[DFT-PBEsol] GaAl₂As₃ in I4̄m2: length of lattice vector a = 4.018 Å, lattice parameter c = 16.99 Å, ρ_calc = 4.220 g/cm3, average nearest-neighbour interatomic distance = 2.457 Å
[DFT-PBEsol] TiMoN₂O₂ in C2/m: length of lattice vector a = 12.69 Å, lattice constant b = 3.722 Å, lattice parameter c = 6.592 Å, ρ_calc = 4.549 g/cm3, average nearest-neighbour interatomic distance = 1.846 Å, cell angle beta (conventional cell) = 107.1 °